We ran r²SCAN+U on a random substitutional alloy of (V<sub>0.375</sub>In<sub>0.625</sub>)<sub>2</sub>O<sub>3</sub> (C2/c, monoclinic) and found that its energy of formation is -2.1 eV/atom.